Simulation summary

r2SCAN-L gives tetragonal In3MgBa (I-4m2, tetragonal) (+1% biaxial strain in the (001) plane) a mean density of states in a window of roughly ±0.2 eV centred on EF of 0.349 states/eV per atom and an average in-plane normal stress (+ tensile, − compressive) of 0.716 GPa.